Calculated properties

amorphous Al2O3 with 7.2 OH per 100 Å² of surface, WF6 adsorbed on a full inhibitor layer of aniline (bound by aniline + OH* → C6H6N* + H2O; 4.5 per nm²), less one molecule per cell,, simulation cell cross-section 1.11 nm² | rev-vdW-DF2//r2SCAN+rVV10 (remark: not checked against measurements; one patch of a glass that a learned potential made; the slab has a lower form) | molecular E_ads, negative for exothermic adsorption -0.52 eV
amorphous In-Ga-Zn oxide (In:Ga:Zn = 1:3:2), O atom (bonded to 1 In, 1 Ga and 1 Zn; 3.24 Å from the defect) at an O vacancy holding one H (charge -1; as H on metal; the missing O was bonded to 1 In and 2 Ga; nearest metals Ga at 1.5 Å, Ga at 1.7 Å, In at 2.7 Å, Zn at 3.1 Å and In at 3.5 Å) | r2SCAN (remark: not checked against measurements; a learned potential made the glass; metals trap two of the electrons, and in HSE06 such forms are almost never as stable as charge +1; without the cell's charged background, about 0.2 eV higher per unit of positive charge; with the core hole its sign may differ) | O 1s binding energy shift without final-state effects, relative to the O average in the defect-free film -0.10 eV | initial-state oxygen 1s core-electron binding energy minus that of the same atom without the defect -0.23 eV
Si(001)–SiO2 interface model 2, O atom (bonded to 2 Si at 1.64 to 1.65 Å with an angle of 163°; 3.8 Å from the defect's centre; 2.4 Å into the amorphous SiO2 from the interface) at interstitial H (charge +1; 5.4 Å into the amorphous SiO2 from the interface) in a stack | r2SCAN ΔSCF on HSE06 geometries (remark: atoms' shifts narrowly missed their lab check; one small model of the interface) | O 1s core-electron binding energy shift (ΔCEBE), zeroed at the interior average of the amorphous SiO2 film without the defect 0.74 eV
Co(cyclo[CCHCHCHCH]) adsorbed on Co/Si-terminated CoSi2(110) | optB88-vdW//rev-vdW-DF2 (remark: the same calculation in rev-vdW-DF2 missed its lab check) | formation energy w.r.t. Co(s) + CH4(g) + H2(g) 4.65 eV
gas-phase dissociation CH2C≡CH⁺ → C2H + CH2⁺, parent molecule: propargyl radical | ωB97M-V//ωB97X-D3(BJ) (remark: not checked against measurements) | 0 K dissociation energy 8.11 eV
polar orthorhombic (Pca21) HfO2 with Al on 3.12% of the cation sites and Ta on 3.12% of the cation sites, stress-free, one quasi-random Hf30AlTaO64 cell, uniform polarization reversal through the tetragonal structure | r2SCAN+rVV10 (remark: this method missed its lab check; the tetragonal structure is distorted; real films switch at far lower fields) | forward-switching intrinsic Ec, from the steepest gradient of the energy–polarization path 16.1 MV/cm | intrinsic Ec from the steepest slope of the path (backward) 16.8 MV/cm
heavily doped InP (F-43m) with 3.7% substitution of P by Te ([Te] = 7.3×10²⁰ cm⁻³), non-SOC calculation, ordered array of charge-neutral dopants, undoped r2SCAN+rVV10 cell parameters | r2SCAN (remark: not checked against measurements) | εF − εc for rigid undoped-host bands at matched electron concentration 0.949 eV | electronic density of states at EF from the undoped band structure, rigidly filled with the same number of conduction electrons 4.5e+21 per eV per cm³
non-crystalline In–Ga–Zn oxide with [In]:[Ga]:[Zn] = 5:1:6, O atom (bonded to 1 In and 3 Zn; 2.62 Å from the defect) at an O vacancy holding two H (charge 0; as two H on metals; the missing O was bonded to 2 In and 1 Ga; nearest metals Ga at 1.8 Å, In at 2.1 Å, Zn at 3.0 Å, In at 3.2 Å and Zn at 3.4 Å) | r2SCAN (remark: not checked against measurements; a learned potential made the glass; includes a lasting rearrangement of the glass; with the core hole its sign may differ) | O 1s binding energy shift without final-state effects, relative to the O average in the defect-free film -0.15 eV | initial-state oxygen 1s core-electron binding energy minus that of the same atom without the defect -0.40 eV
CH2NH on Mo(111) | rev-vdW-DF2 (remark: this method missed its lab check) | adsorption energy ΔE_ads (exothermic negative) -2.38 eV | formation energy E_f with respect to gaseous CH4, NH3 and H2 0.02 eV
gas-phase dissociation GeEt4 → GeEt3 + C2H5 | B2GP-PLYP-D3(BJ)//ωB97X-D3(BJ) (remark: not checked against measurements) | bond strength (BDE, 0 K) 3.25 eV
single gas-phase pair of neutral C and Ge atoms, lowest-lying state found, rV(r)/(Z_1Z_2) in atomic units | scalar-relativistic r2SCAN (remark: not checked against measurements) | φ(r = 1.5 Å) -0.00118
an O vacancy in amorphous InGaZnO4 of low density (5.24 g/cm³), 168-atom sample no. 8, Fermi level at the conduction band minimum, against ½O2 | DD-PBE0 (remark: a learned potential made the glass; not checked against measurements) | sum of the lowest formation energy and the long-range migration barrier, charge +2 5.29 eV